First-principles data

Compound & System & Method & Remark & ⁷¹Ga quadrupole coupling C_Q (eQV_zz/h) [MHz] \\
\hline
a-InGaZnO4 model prepared by cooling at 3 K/ps & Ga atom (bonded to 4 O at 1.83 to 1.87 Å), melt-quench model no. 2, without defects & r²SCAN with semicore states & such values missed their lab check; a learned potential made the glass & 10.6 \\